Simulation summary

compound	system	method	remark	result
gas-phase reaction Hf(CH3)2Cp2 + SiH(OSiH3)3 → Hf(Si(OSiH3)3)(CH3)Cp2 + CH4	second reactant: a molecular model of a hydride; surface modeled: silica	transition-state theory with Eckart tunneling on PW6B95-D3(BJ)//ωB97X-D3(BJ)	not checked against measurements	log10 of the rate constant in cm³ molecule⁻¹ s⁻¹ (100 °C, high-pressure limit) -31.0; log10 of the rate constant in cm³ molecule⁻¹ s⁻¹ (200 °C, high-pressure limit) -28.2; log10 of the rate constant in cm³ molecule⁻¹ s⁻¹ (300 °C, high-pressure limit) -26.3; log10 of the rate constant in cm³ molecule⁻¹ s⁻¹ (400 °C, high-pressure limit) -24.9
vapor-phase conversion of SiHCl$_{3}$ and CH$_{3}$ into SiCl$_{3}$ and CH$_{4}$ by an abstraction mechanism	-	transition-state theory with Eckart tunneling on PW6B95-D3(BJ)//ωB97X-D3(BJ)	-	log10 of the rate constant in cm³ molecule⁻¹ s⁻¹ (100 °C, high-pressure limit) -14.1; log10 of the rate constant in cm³ molecule⁻¹ s⁻¹ (200 °C, high-pressure limit) -13.7; log10 of the rate constant in cm³ molecule⁻¹ s⁻¹ (300 °C, high-pressure limit) -13.5; log10 of the rate constant in cm³ molecule⁻¹ s⁻¹ (400 °C, high-pressure limit) -13.3
reaction RuOF$_{4}$(g) + SiH$_{3}$N(CH$_{3}$)$_{2}$(g) → RuO(N(CH$_{3}$)$_{2}$)F$_{3}$(g) + SiH$_{3}$F(g)	-	transition-state theory with Eckart tunneling on ωB97M-V//ωB97X-D3(BJ)	not checked against measurements; in ωB97M-V at 300 °C it's limited by collisions, so only an upper bound; overstated, as the saddle lies below the reactants	log10 of the rate constant in cm³ molecule⁻¹ s⁻¹ (100 °C, high-pressure limit) -9.5; log10 of the rate constant in cm³ molecule⁻¹ s⁻¹ (200 °C, high-pressure limit) -9.5; log10 of the rate constant in cm³ molecule⁻¹ s⁻¹ (300 °C, high-pressure limit) -9.4; log10 of the rate constant in cm³ molecule⁻¹ s⁻¹ (400 °C, high-pressure limit) -9.5
the gas-phase reaction SiCl(CH3)3 + Si(NH2)(OSiH3)3 → Si(CH3)3(NH2) + SiCl(OSiH3)3	second reactant: a molecular model of an amino group on oxide; surface modeled: silicon oxynitride	transition-state theory with Eckart tunneling on PW6B95-D3(BJ)//ωB97X-D3(BJ)	not checked against measurements	log10 of the rate constant in cm³ molecule⁻¹ s⁻¹ (100 °C, high-pressure limit) -27.9; log10 of the rate constant in cm³ molecule⁻¹ s⁻¹ (200 °C, high-pressure limit) -25.8; log10 of the rate constant in cm³ molecule⁻¹ s⁻¹ (300 °C, high-pressure limit) -24.3; log10 of the rate constant in cm³ molecule⁻¹ s⁻¹ (400 °C, high-pressure limit) -23.3
the gas-phase ligand exchange Rh(CH2CHCH2)(CO)2 + SiH3N(CH3)2 → Rh(N(CH3)2)(CO)2 + SiH3CH2CHCH2	-	transition-state theory with Eckart tunneling on PW6B95-D3(BJ)//ωB97X-D3(BJ)	not checked against measurements	log10 of the rate constant in cm³ molecule⁻¹ s⁻¹ (100 °C, high-pressure limit) -34.5; log10 of the rate constant in cm³ molecule⁻¹ s⁻¹ (200 °C, high-pressure limit) -30.7; log10 of the rate constant in cm³ molecule⁻¹ s⁻¹ (300 °C, high-pressure limit) -28.3; log10 of the rate constant in cm³ molecule⁻¹ s⁻¹ (400 °C, high-pressure limit) -26.5
gas-phase reaction CH3C(O)OH + Si(CH3)(OSiH3)3 → CH4 + Si(OSiH3)3(OC(O)(CH3))	second reactant: a molecular model of a methyl; surface modeled: a low-k organosilicate	transition-state theory with Eckart tunneling on r2SCAN-D4//ωB97X-D3(BJ)	not checked against measurements	log10 of the rate constant in cm³ molecule⁻¹ s⁻¹ (100 °C, high-pressure limit) -34.1; log10 of the rate constant in cm³ molecule⁻¹ s⁻¹ (200 °C, high-pressure limit) -30.4; log10 of the rate constant in cm³ molecule⁻¹ s⁻¹ (300 °C, high-pressure limit) -27.9; log10 of the rate constant in cm³ molecule⁻¹ s⁻¹ (400 °C, high-pressure limit) -26.2
gas-phase protolysis Si(CH3)3(N(CH3)2) + N2H4 → Si(CH3)3(NHNH2) + HN(CH3)2	-	transition-state theory with Eckart tunneling on r2SCAN-D4//ωB97X-D3(BJ)	the same calculation in ωB97M-V missed its lab check on rates	log10 of the rate constant in cm³ molecule⁻¹ s⁻¹ (100 °C, high-pressure limit) -31.4; log10 of the rate constant in cm³ molecule⁻¹ s⁻¹ (200 °C, high-pressure limit) -28.1; log10 of the rate constant in cm³ molecule⁻¹ s⁻¹ (300 °C, high-pressure limit) -25.8; log10 of the rate constant in cm³ molecule⁻¹ s⁻¹ (400 °C, high-pressure limit) -24.1
the gas-phase oxidative addition PtCl2(CO)2 + CH4 → PtH(CH3)Cl2(CO)2	-	transition-state theory with Eckart tunneling on PW6B95-D3(BJ)//ωB97X-D3(BJ)	the same calculation in ωB97M-V missed its lab check on rates; may be far slower at low pressure	log10 of the rate constant in cm³ molecule⁻¹ s⁻¹ (100 °C, high-pressure limit) -44.3; log10 of the rate constant in cm³ molecule⁻¹ s⁻¹ (200 °C, high-pressure limit) -37.5; log10 of the rate constant in cm³ molecule⁻¹ s⁻¹ (300 °C, high-pressure limit) -33.1; log10 of the rate constant in cm³ molecule⁻¹ s⁻¹ (400 °C, high-pressure limit) -29.9
vapor-phase conversion of TiCl$_{4}$ and CH$_{3}$ into TiCl$_{3}$ and CH$_{3}$Cl by an abstraction mechanism	-	transition-state theory with Eckart tunneling on CCSD(T)//ωB97X-D3(BJ)	not checked against measurements; its basis overbinds saddles with such heavy atoms, so the barrier is probably too low	log10 of the rate constant in cm³ molecule⁻¹ s⁻¹ (100 °C, high-pressure limit) -17.9; log10 of the rate constant in cm³ molecule⁻¹ s⁻¹ (200 °C, high-pressure limit) -16.6; log10 of the rate constant in cm³ molecule⁻¹ s⁻¹ (300 °C, high-pressure limit) -15.6; log10 of the rate constant in cm³ molecule⁻¹ s⁻¹ (400 °C, high-pressure limit) -15.0
gas-phase reaction CH3C(O)OH + SiCl(OSiH3)3 → HCl + Si(OSiH3)3(OC(O)(CH3))	second reactant: a molecular model of a chloride; surface modeled: silica	transition-state theory with Eckart tunneling on ωB97M-V//ωB97X-D3(BJ)	not checked against measurements	log10 of the rate constant in cm³ molecule⁻¹ s⁻¹ (100 °C, high-pressure limit) -26.5; log10 of the rate constant in cm³ molecule⁻¹ s⁻¹ (200 °C, high-pressure limit) -24.4; log10 of the rate constant in cm³ molecule⁻¹ s⁻¹ (300 °C, high-pressure limit) -23.0; log10 of the rate constant in cm³ molecule⁻¹ s⁻¹ (400 °C, high-pressure limit) -22.0
homogeneous gas reaction in which RhCl(CO) oxidatively adds CH$_{3}$OH to afford RhH(CH$_{3}$O)Cl(CO)	-	transition-state theory with Eckart tunneling on r2SCAN-D4//ωB97X-D3(BJ)	the same calculation in ωB97M-V missed its lab check on rates; needs a change of spin, so may be far slower; may be far slower at low pressure	log10 of the rate constant in cm³ molecule⁻¹ s⁻¹ (100 °C, singlet path, high-pressure limit) -12.8; log10 of the rate constant in cm³ molecule⁻¹ s⁻¹ (200 °C, singlet path, high-pressure limit) -13.0; log10 of the rate constant in cm³ molecule⁻¹ s⁻¹ (300 °C, singlet path, high-pressure limit) -13.1; log10 of the rate constant in cm³ molecule⁻¹ s⁻¹ (400 °C, singlet path, high-pressure limit) -13.2
gas-phase reaction MoO2Cl2 + C6H5OH → MoO2(OC6H5)Cl + HCl	second reactant: a molecular model of a phenolic hydroxyl; surface modeled: an oxidised carbon mask, or a resist	transition-state theory with Eckart tunneling on ωB97M-V//ωB97X-D3(BJ)	not checked against measurements	log10 of the rate constant in cm³ molecule⁻¹ s⁻¹ (100 °C, high-pressure limit) -21.2; log10 of the rate constant in cm³ molecule⁻¹ s⁻¹ (200 °C, high-pressure limit) -20.0; log10 of the rate constant in cm³ molecule⁻¹ s⁻¹ (300 °C, high-pressure limit) -19.2; log10 of the rate constant in cm³ molecule⁻¹ s⁻¹ (400 °C, high-pressure limit) -18.6